DFT results

r²SCAN gives As2 Ga4 N1 Sb1 (#82) a lowest optical phonon frequency at Γ (imaginary shown as negative) of 83.04 cm⁻¹.
HSE06 predicts that Pb3 S2 Se2 Sn1 (#65) (under an applied pressure of 4 GPa) has a calculated bandgap energy of 0.0 eV.